Simulation summary

Task: estimate the r2SCAN+rVV10 result for a polar o-phase (Pca21) HfO₂ (101) film with 8 layers of metal ions and vacuum on both sides (biaxially strained by -1.5%, positive and negative faces capped with OH⁻ and H⁺ respectively, 1 of each per 35 Å² cell, polar axis [001]) (remark: not checked against measurements).
Answer: projection of the mid-slab polar displacement onto its bulk direction, normalized by the bulk magnitude 109 %, magnitude of the in-plane cation–anion polar displacement at the film center 0.222 Å and polar displacement Δz (cation minus anion) in the central layers of the slab, toward the positive surface 0.237 Å

Task: estimate the r2SCAN+rVV10 result for a free-standing (010) film of 4 cation layers cut from polar orthorhombic (Pca21) Hf0.5Zr0.5O2 (polar axis c, Hf and Zr in alternate planes, with 2 × (O replaced by 2 F) on each face per 27 Å² cell) (remark: not checked against measurements; it may have no barrier to the lower form; only metastable).
Answer: projection of the mid-slab polar displacement onto its bulk direction, normalized by the bulk magnitude 114 %, magnitude of the in-plane cation–anion polar displacement at the film center 0.329 Å and unsigned cation–anion polar displacement along the film normal at mid-thickness 0.029 Å

Q: What does r2SCAN+rVV10 give for a polar o-phase (Pca21) ZrO₂ (110) film with 12 layers of metal ions and vacuum on both sides (polar axis ∥ c, adsorbate-free) (remark: not checked against measurements)?
A: The projection of the mid-slab polar displacement onto its bulk direction, normalized by the bulk magnitude is 100 %, the magnitude of the in-plane cation–anion polar displacement at the film center is 0.289 Å and the unsigned cation–anion polar displacement along the film normal at mid-thickness is 0.000 Å.